Compound & Space group & Case & Method & Remark & log10 of the vacancy concentration per host atom required to trap 50% of the F at 100 °C & log10 of the vacancy concentration per host atom required to trap 50% of the F at 400 °C & log10 of the vacancy concentration per host atom required to trap 50% of the F at 800 °C \\
\hline
NNb & P-6m2 & V_Nb–F complex & r2SCAN+rVV10 on rescaled r2SCAN geometries & not checked against measurements & -38.9 & -22.0 & -14.2 \\
O2Ru & P42/mnm & V_O–F complex & r2SCAN+rVV10 on rescaled r2SCAN geometries & not checked against measurements; run without spin, though r2SCAN would give the crystal moments & -86.1 & -47.5 & -29.6 \\
Nb & Im-3m & F trapped at a vacancy & r2SCAN+rVV10 on rescaled r2SCAN geometries & not checked against measurements & -23.1 & -13.0 & -8.3 \\